Crystal  Space group  System  Theory  Result
AgZrHf2N  No. 123  neutral vacant silver site (Va_Ag), 30-atom cell, from the pure elements  r2SCAN  E_f 2.90 eV
thorium monoantimonide (ThSb)  No. 221  (1 1 0)-oriented surface, 8.1 Å film  r2SCAN+SOC  DOS within ~0.2 eV of EF 0.890 states/eV per atom
(0 1 0) Ga4PdPtSc2 surface  No. 38  10.6 Å film  PBEsol  DOS within ~0.2 eV of EF 0.570 states/eV per atom
SrB2C2  No. 140  -  LDA  direction-averaged hole mass mh (harmonic mean) 0.489 m0